[HSE06] NbRuSi in P-6m2, #187, biaxially strained by +1% in the (10-10) plane: atomic volume = 15 Å³ per atom
[optB88-vdW] rhombohedral BiAlO3 in R3c, +2.4% biaxial strain in the (11-20) plane: atomic volume = 12 Å³ per atom
[r²SCAN] BaCu3In in I4mm, #107: atomic volume = 21 Å³ per atom
[MACE-MPA-0 (machine-learned potential)] Be2GeSiP4 in I-4, #82: lowest Γ-point phonon frequency excluding acoustic modes (imaginary reported as negative) = 144.6 cm^-1
[SevenNet-0 (machine-learned potential)] Al7As4Sb3 in R3m, #160 (remark: without LO-TO splitting): highest phonon wavenumber at q = 0 (without LO–TO splitting) = 322 cm^-1
[PBEsol] ZrNiZnAl in P-3m1, #164, lattice fixed to that of ZrNiAuAl: phonon resistivity ρ_ph perpendicular to c at room temperature = 80.45 micro-ohm cm, phonon-induced electrical resistivity in the c direction at room temperature = 78.60 micro-ohm cm, electron-phonon coupling constant λ = 0.466, electronic mean free path at room temperature = 4.101 nm
[vdW-DF-C09] sodium nickel oxide in P2_1/c, #14, +3% [100]/[010] shear strain: magnetization M = 0.2 μB/atom
[DD-r2SCANH] GaAlSb2S6 in R3m: calculated lowest direct band-gap energy E_dir = 1.482 eV
[PET-MAD-S 1.6 (machine-learned potential)] BaScSiF in P4/nmm: atomic volume = 25 Å³ per atom
[r2SCAN0] InAl3P2As2 in R3m, #160, biaxially strained by +1% in the (0001) plane: atomic volume = 23 Å³ per atom
[MACE-MPA-0 (machine-learned potential)] KBaBiI6 in P312, #149: C11 = 6.44 GPa, C12 = 10.62 GPa, C13 = 5.24 GPa, C33 = 8.94 GPa, C44 = 2.19 GPa
[HISS] calcium stannate in C2/m, #12: calculated band-gap energy = 4.9 eV [lab value: CaSnO3 (perovskite, Pnma): optical gap = 4.44 eV]